First-principles data

decomposition of surface-bound BHI to surface-bound BI and hydrogen adatom on Mo(110)
functional: r2SCAN+rVV10//rev-vdW-DF2
remark: the same calculation in rev-vdW-DF2 missed its lab check; the barrier may be far too high, as the path may not begin at the reactant's lowest pose; only an estimate, as no saddle converged
forward barrier Ea,fwd, referenced to the adsorbed reactant: 0.33 eV

amorphous SiO2 with a surface OH density of 4.1 nm⁻², surface O atom (bonded to Si, and to W of the adsorbate; 0.4 Å below the adsorbate-free surface's top heavy atom; one of 2 alike) beside the adsorbed product of the step O-H* + O-WF5* → (O)2WF4* + HF (earlier: WF6 binds at O-H and loses F as HF), surface concentration Γ = 0.69 nm⁻²
functional: r2SCAN on r2SCAN+rVV10 geometries
remark: one small patch, and a learned potential made the glass; the surface is metastable, as it has a lower form; the product may have lower forms
O Bader charge (ground state): -1.28 e
final-state Bader charge of O, including the core-hole charge: -0.78 e

a-InZnO (In:Zn = 1:3), O atom (bonded to 1 In and 3 Zn; to 4 Zn without the defect; 2.77 Å from the defect) at an O vacancy holding one H (charge +1; as H on metal; the missing O was bonded to 1 In and 3 Zn; nearest metals Zn at 1.7 Å, In at 2.1 Å, Zn at 2.2 Å, Zn at 2.5 Å and Zn at 3.1 Å)
functional: r2SCAN
remark: such values missed their lab check; a learned potential made the glass
oxygen-17 quadrupolar coupling C_Q: 4.11 MHz
asymmetry parameter of the nuclear quadrupole interaction: 0.15

the gas-phase reaction TeMe(NMe2) → TeMe + NMe2
functional: PBE0-D3(BJ)
d(Te-N) to the leaving ligand in the reactant: 2.018 Å
total Mayer-Wiberg bond order to the leaving ligand: 0.91
relaxed force constant of the bond that breaks: 246 N/m
total Bader charge of the departing ligand in the reactant complex: -0.43 e
unrelaxed electronic dissociation energy: 200 kJ mol⁻¹

dissociation of OsCl⁺ into Os and Cl⁺ in the gas phase
functional: ωB97M-V//ωB97X-D3(BJ)
remark: not checked against measurements; includes a large, rough spin-orbit shift
fragmentation energy at 0 K: 7.90 eV

gaseous WFCl4, name: tetrachlorofluorotungsten
functional: ωB97X-D3(BJ)
minimum Cl atomic spin population (Hirshfeld): 0.05
highest Hirshfeld atomic spin density on any Cl atom: 0.09

the gas-phase dissociative electron attachment e⁻ + GaMe2Br → GaMeBr⁻ + CH3
functional: B2GP-PLYP-D3(BJ)//ωB97X-D3(BJ)
remark: not checked against measurements
0 K thermochemical threshold energy: 1.20 eV

rock-salt MgO, (001) film at +2% biaxial strain, space group I4/mmm
functional: r2SCAN+rVV10
remark: not checked against measurements
ΔE_strain relative to the unstrained structure: 15.7 meV per formula unit
mean in-plane stress (positive for tension): 6.5 GPa

loss of one H atom from adsorbed W(CH3)6 to the surface, forming W(CH2)(CH3)5* and H*, on Si-terminated WSi2(112) in the tetragonal phase
functional: harmonic transition-state theory on r2SCAN+rVV10//rev-vdW-DF2
remark: the same calculation in rev-vdW-DF2 missed its lab check on barriers; only an estimate, as no saddle converged
log10(k1/s⁻¹), forward step, T = 200 °C: 6.5
log10(k1/s⁻¹), forward step, T = 300 °C: 7.4
log10(k1/s⁻¹), forward step, T = 400 °C: 8.0
common logarithm of the rate constant of the back reaction in s⁻¹ per site, at 300 °C and unit coverages: -3.6
base-10 logarithm of the reactive sticking coefficient at 300 °C: -4.3

amorphous Ta2O5 with 4.7 OH per nm², reaction O-H* + Hf(MeCp)2Me2 → O-Hf(MeCp)2Me* + CH4 (Hf(MeCp)2Me2 = dimethylbis(methylcyclopentadienyl)hafnium), 1.27 nm² cell
functional: r2SCAN+rVV10
remark: one patch of a glass that a learned potential made; the saddle covers only part of the step; the slab has a lower form
H–C separation at the saddle point for the bond that forms: 1.45 Å
Hf–O separation at the saddle point for the bond that forms: 3.47 Å
O–H separation at the saddle point for the bond that breaks: 1.18 Å
Hf–C separation at the saddle point for the bond that breaks: 2.35 Å
lower bound on ν_imag of the transition state: 860 cm^-1
zero-point energy correction to the transition-state energy relative to the separated reactants: -0.04 eV

NiCp2 adsorbed on bare C54-TiSi2(001), adsorbed without dissociation, 0.64/nm²
functional: r2SCAN+rVV10
remark: partly dissociated, with a bond stretched by over 18%; the thin slab distorts; the surface is metastable, as it has a lower form; a bond of the surface opens
shortest bond length between an Ni atom of the adsorbate and an Ti atom of the surface: 2.56 Å
shortest bond length between an C atom of the adsorbate and an Ti atom of the surface: 2.39 Å
shortest bond length between an Ni atom of the adsorbate and an Si atom of the surface: 2.21 Å
shortest bond length between an H atom of the adsorbate and an Ti atom of the surface: 2.09 Å
largest change in Ni-C bond length on adsorption: 2.063 Å
largest Δr(C–C) upon adsorption: 0.034 Å

additional copper atom in the amorphous Ga2O3 matrix, averaged over the lowest-energy site in each cell
functional: PBEsol on r2SCAN geometries
remark: not checked against measurements; a learned potential made the glass
E(2+/+) - E_VBM: 1.24 eV